{"formula": "MoO2Cl2 adsorbed on Mo(110) with an O precoverage of 6.2 nm⁻²", "case": "surface cell area 1.12 nm²", "xc": "RPBE//rev-vdW-DF2", "remark": "the same calculation in rev-vdW-DF2 missed its lab check on clean surfaces; the layer rearranges into a higher form than its reference, and a lower one may exist; an adsorbed state may be short-lived; it may split as it lands", "adsorption energy (negative if bound) [eV]": -1.68, "change in adsorption energy from the clean surface (positive if weaker) [eV]": 1.20}
{"formula": "N2 on dried a-SiO2, free OH density 1.4 × 10¹⁴ cm⁻², with strained, exposed Si", "case": "non-dissociative adsorption, θ = 0.69 nm⁻²", "xc": "r2SCAN+rVV10", "remark": "this method missed its lab check; one small patch, and a learned potential made the glass; the surface is metastable, as it has a lower form", "adsorption energy (negative if bound) [eV]": -0.20}
{"formula": "Ru(tmm)(CO)3 adsorbed on Ru(10-15)", "case": "tmm: trimethylenemethane", "xc": "optB88-vdW//rev-vdW-DF2", "remark": "the same calculation in rev-vdW-DF2 missed its lab check", "adsorption energy (negative if bound) [eV]": -4.58, "formation energy (against Ru(s), CH4(g), H2O(g) and H2(g)) [eV]": 5.35}
{"formula": "tricarbonyl(1,3-cyclohexadiene)ruthenium adsorbed on hydroxylated monoclinic HfO2(-111), with 2.3 terminal OH and 2.3 bridging OH per nm²", "case": "non-dissociative adsorption, θ = 0.76 nm⁻²", "xc": "HSE06-D3//r2SCAN+rVV10", "remark": "not checked against measurements", "adsorption energy (negative if bound) [eV]": -1.04}